DFT results

Compound, Space group, Case, Functional, IP [eV]
α-PbO2-type GeO2(100) surface, "Pbcn, No. 60", 4.3 Å thin film, HSE06@PBE, 9.53
Cd3HgZnTe5, Cm, "(010) surface, 9.1 Å film", PBEsol, 5.18